At the r2SCAN+rVV10 level, a random alloy of Cd₀.₂₅Mg₀.₇₅GeAs₂ (space group I4̄2d) shows a formation energy per atom of -0.29 eV atom⁻¹. According to DFT (r2SCAN), a random alloy of Ga₀.₄₉₁Al₀.₅₀₉As (space group F4̄3m) has a formation energy per atom of -0.54 eV atom⁻¹. At the DFT (r2SCAN) level, a random alloy of Cu2Cd0.917Mg0.083SiSe4 (space group Pmn21) shows a formation energy per atom of -0.49 eV atom⁻¹. According to r2SCAN+U, a random alloy of Ni₀.₂₅Zn₀.₇₅CO₃ (space group R3̄c) has a formation energy per atom of -1.62 eV atom⁻¹.